Crystal	Symmetry	System	Functional	Remark	Mean distance to the nearest neighbour [Å]	Distance between the film's outermost nuclei [Å]	Shortest distance between two atoms [Å]
LaAs2	P21/c	(010) surface, 10.2 Å film	r2SCAN	-	2.653	8.520	2.432
TaNb3C2	Pmn21	(100) surface, 9.2 Å film	r2SCAN	-	2.128	7.723	2.051
Ca3Ga2O6(101) surface	I4/mmm, tetragonal	11.1 Å slab	HSE06	-	1.994	10.67	1.819
KICl2 (potassium dichloroiodate)	C2/c, monoclinic	(001) slab, 17.3 Å slab	HSE06	-	2.697	15.03	2.519
orthorhombic BaCu2Se2(001) surface	-	16.0 Å slab	PBEsol	-	2.549	14.29	2.330
ScCr2Ga4(101) surface	I4/mmm, tetragonal	11.8 Å slab	r2SCAN	doubtful	2.552	10.73	2.467
Y3Te2Se(110) surface	I4/mmm, tetragonal	5.9 Å slab	r2SCAN	-	2.951	3.808	2.871
MgBe2N2	P-3m1	(10-11) surface, 13.6 Å film	HSE06	-	1.825	12.21	1.679